FE KNbO3 (tetragonal, P4mm, (001) orientation) between the Rh-terminated faces of two RhAl(001) electrodes shorted together, film of 16 cation layers, bottom termination NbO2, top termination KO, CsCl-structure RhAl electrodes matched to the film lattice, ideal abrupt interfaces, single-domain, P directed away from the bottom interface, planes numbered from the bottom interface by r2SCAN+rVV10 (remark: not checked against measurements; the electrode is strained by up to 5.6%) => local cation–anion polar displacement normal to the interface at cation plane 13 0.15 Å, local cation–anion polar displacement normal to the interface at cation plane 14 0.08 Å, local cation–anion polar displacement normal to the interface at cation plane 15 0.16 Å, local cation–anion polar displacement normal to the interface at cation plane 16 -0.20 Å
V_N–F pair near the Al2O3/GaN(0001) heterointerface, 0.9 Å inside GaN from interface 2, Al2O3/GaN on the (000-1) N face by TASK (remark: one site in one model; a metastable level in HSE06; the same calculation in HSE06 missed its lab check) => +2/+1 trap level above the GaN valence band edge 3.02 eV, +1/0 trap level above the GaN valence band edge 1.86 eV